Computed values

- diamond(001) (2×1), H-covered apart from the site, reaction C2H2(g) → C2H2* (addition to dangling bonds; one C atom bonds to the bare site) at a bare C atom, next to an H-covered C atom, in-plane cell area 1.01 nm²: rev-vdW-DF2//r2SCAN+rVV10 (remark: not checked against measurements) ΔE_ads before reaction (negative if bound) -0.23 eV, reaction energy with the separated reactants as the zero of energy, to the product -1.40 eV
- Rh atom inserted into amorphous Na₂Si₂O₅, defect charge 0, ensemble average over cells: DFT-r2SCAN (remark: a learned potential made the glass) Q_Bader(Rh) at the initial minimum of the migration path -0.03 e, initial-state total magnetic moment for migration 1 Bohr magnetons, NN distance of Rh (initial state, IS, of the migration path) 2.08 Å, strain energy of the amorphous host at the initial state of the hop 3.02 eV
- amorphous Ga-Zn oxide (Ga:Zn = 1:5), O atom (neighbours Ga at 1.90 Å (which has 4 O), Ga at 2.02 Å (5 O), Zn at 2.06 Å (4 O), Zn at 2.12 Å (4 O); 3.36 Å from the defect) at an O vacancy (charge +2; the missing O was bonded to 1 Ga and 2 Zn; nearest metals Zn at 1.8 Å, Zn at 1.8 Å, Ga at 2.9 Å, Zn at 3.1 Å and Zn at 3.5 Å), 1 eV broadening, energy scale calibrated to ZnO's measured peak: LAK with a full core hole on r2SCAN geometries (remark: such values missed their lab check; a learned potential made the glass) O K-edge absorption threshold (taken at a cross-section of 0.25 Mb) 532.06 eV, centroid energy of the O K-edge absorption spectrum between 528 and 548 eV 538.54 eV, oxygen K-edge absorption peak energy (1st of 3 peaks) 533.8 eV, O K-edge absorption peak energy (2nd of 3 peaks) 536.9 eV, energy of the 3rd of 3 peaks in the O K-edge XAS spectrum 539.4 eV
- WSe₂ in No. 194, 2H, uniaxial tensile stress along [101̄0]: r2SCAN+rVV10 (remark: not checked against measurements) engineering strain at the peak of the tensile stress–strain curve 27.5 %
- pristine Ir(111) slab, band of the antisymmetric deformation of CH3 bonded to N (mixed with the umbrella of CH3 bonded to N; the higher in wavenumber of 2 such; 16 modes per cell) at the reacting site after the step Hf(NMe2)4 → Hf(NMe2)3* + NMe2*, supercell cross-section 1.0 nm²: rev-vdW-DF2 (remark: not checked against measurements; the product may have lower forms) surface-normal component of the infrared intensity per cell 11 km/mol
- 4H-SiC in P63mc, Mg on Si's site next to interstitial F, on the hexagonal site of Si, net spin 0 μB at charge -1 and 1 μB at charge -2, in a metastable form at charge -1: HISS (remark: a lower electronic state was found; one charge is never the lowest (negative U); from an extrapolated curve; such values missed their lab check) Franck–Condon energy E_FC in final charge state -2, from the ground-state geometry of initial charge state -1 5.90 eV
- wurtzite GaN, Zn–vacancy complex (Zn(Ga)–V(Ga)), spin state with total moment 0 μB for defect charge 0 and 1 μB for defect charge -1, metastable form of the defect at charge -1: DD-r2SCAN (remark: the same atoms are lower as another defect; such barriers missed their lab check, and real ones can be far lower) height of the crossing point above the initial-state minimum in the configuration coordinate diagram, electron capture at q = 0 0.07 eV, Marcus activation energy for electron capture by the defect in charge state 0 0.06 eV, classical h⁺ capture barrier (CCD curve crossing, q_initial = -1) 0.60 eV, Marcus hole-capture barrier, q = -1 0.33 eV
- amorphous In-Ga oxide (In:Ga = 2:1), O atom (bonded to 3 In and 1 Ga; 2.38 Å from the defect) at an O vacancy holding one H (charge +1; as H on metal; the missing O was bonded to 2 In and 1 Ga; nearest metals Ga at 2.0 Å, In at 2.1 Å, In at 2.2 Å, In at 3.4 Å and In at 3.6 Å): DFT-r2SCAN (remark: not checked against measurements; a learned potential made the glass; includes a lasting rearrangement of the glass; without the cell's charged background, about 0.2 eV higher per unit of positive charge; with the core hole its sign may differ) initial-state O 1s core-level binding energy shift relative to the O average in the defect-free film 0.48 eV, initial-state contribution to the O 1s binding energy shift, referenced to the same atom with no defect present 0.48 eV
- a-HfO₂ (6.7 OH/nm²), Cl atom (bonded to Ga; accepting an H bond from O; one of 2 alike) of intact adsorbed GaCl3, coverage 0.84 × 10¹⁴ cm⁻²: PBEsol ΔSCF on r2SCAN+rVV10 geometries (remark: its lab check passed, but had no case like this; one small patch, and a learned potential made the glass; a bond of the surface opens) Cl 2p3/2 core ionization energy (relative to the vacuum level of the surface with no adsorbate, calibrated using one experimental peak) 204.04 eV
- the reaction Si3H8* → SiH3SiH2* + SiH3* on Si-terminated Mo3Si(110) precovered with 14.8 F per nm², 1.35 nm² cell: r2SCAN+rVV10//rev-vdW-DF2 (remark: not checked against measurements; the surface itself rearranges; the layer rearranges into a lower form than its reference; it may split as it lands; the layer rearranges into a higher form than its reference, and a lower one may exist; the layer has a lower arrangement that the search missed; may include a further rebuilding of the surface) reaction energy at infinite separation of the adsorbed species -0.28 eV
- a-In-Ga-O (cation ratio In:Ga = 1:2), O atom (bonded to 3 Ga; 3.75 Å from the defect) at interstitial H (charge -1; as H on metal; nearest metals Ga at 1.8 Å, In at 2.0 Å, In at 2.1 Å, Ga at 3.0 Å and Ga at 3.6 Å): DFT-r2SCAN (remark: not checked against measurements; a learned potential made the glass; usually not the lowest form at this charge; without the cell's charged background, about 0.2 eV higher per unit of positive charge; with the core hole its sign may differ) initial-state O 1s core-level binding energy shift relative to the O average in the defect-free film 0.12 eV, initial-state contribution to the O 1s binding energy shift, referenced to the same atom with no defect present -0.10 eV
- (111) CaF₂ surface, ligand transfer F* + HCl → Cl* + HF, which hands Cl to a top Ca atom (originally bonded to 7 F), 1.52 nm^2 surface supercell: r2SCAN+rVV10 (remark: this method missed its lab check on barriers; a higher saddle may lie on the way; a more strongly bound state lies off this path) largest cumulative energy rise from any state to a later one on the reaction and desorption pathway 0.46 eV
- freestanding ZrO₂ membrane with (010) faces and 6 cation layers, derived from the polar oIII polymorph (Pca2_1), c as the polar axis, uptake of 2 NH₃ per surface in a 27 Å² cell: HSE06 on r2SCAN+rVV10 geometries (remark: not checked against measurements; the lowest empty level may be a vacuum state; sensitive to the arrangement of H; the k-mesh can miss a band edge) electron affinity χ (two-surface average) 0.58 eV, calculated E_g (counting any surface states) 4.69 eV
- clean GaAs(001)-β2(2×4), reaction Si2H6(g) → SiH3* + SiH3* (dissociative adsorption; SiH3 goes to the Ga atom and SiH3 to the As atom) at a threefold atom at the trench's edge and the dimer atom that it bears (bare Ga and bare As), 2.55 nm² cell: transition-state theory on r2SCAN+rVV10 (remark: this method missed its lab check on barriers) log10 of the reaction rate per free site in s⁻¹ from the gas at 1 Torr and 400 °C -4.9, log10 of the reaction rate per free site in s⁻¹ from the gas at 1 Torr and 550 °C -3.6, log10 of the reaction rate per free site in s⁻¹ from the gas at 1 Torr and 700 °C -2.7, log10[k(400 °C)/s⁻¹], starting from the adsorbed state 1.6, log10[k(550 °C)/s⁻¹], starting from the adsorbed state 3.6, log10[k(700 °C)/s⁻¹], starting from the adsorbed state 5.0
- Si/Ti-terminated C54-TiSi₂(131) surface with one top-plane Ti atom replaced by Nb, cell edges a₀ < b₀ < c₀: rev-vdW-DF2 Nb height above the topmost atoms of the clean surface -0.06 Å, off-site relaxation distance of niobium 0.03 Å, r(Nb–nearest Si) 2.56 Å, r(Nb–nearest Ti) 3.09 Å, Bader charge of the niobium atom 0.70 e, largest atomic displacement in the host lattice 0.04 Å
- reaction Cu(hfac)(cod)* → Cu(cod)* + hfac* on Al-terminated θ-CuAl2(001) precovered with 21.9 Cu per nm², 1.83 nm² cell, cod: 1,5-cyclooctadiene, hfac: hexafluoroacetylacetonate: harmonic transition-state theory on rev-vdW-DF2 (remark: this method missed its lab check on clean surfaces' barriers; the surface itself rearranges; the layer rearranges into a lower form than its reference; an adsorbed state may be short-lived; it may split as it lands; the saddle has no imaginary mode on a rigid slab; counts from the reactant's rearranged layer; the layer is metastable; an earlier saddle may be higher; may be too fast, as any rise to the separated fragments isn't counted) base-10 logarithm of the forward reaction rate constant in s⁻¹ at 200 °C 10.9, base-10 logarithm of the forward reaction rate constant in s⁻¹ at 300 °C 11.1, base-10 logarithm of the forward reaction rate constant in s⁻¹ at 400 °C 11.3